fluorite-type PtGa2 (111) by PET-MAD, on a structure that it relaxed and DFT didn't -> E_ads(O) (MLIP relaxation and energy) 1.29 eV, MLIP adsorption energy of CO (MLIP-relaxed structure) -0.56 eV, ΔE_ads(O) − ΔE_ads(CO) (MLIP energies, MLIP-relaxed geometry) 1.85 eV
Li2SiS3 [Cmc21] by r2SCAN+rVV10 -> net spin moment 0.00 μB per atom
Eu2AsSe [P4/mmm] by r2SCAN+rVV10 -> net spin moment 3.27 μB per atom
Th5Sn4 [P63/mcm], (10-10) surface by DFT-PBE -> surface formation energy 1.00 J/m2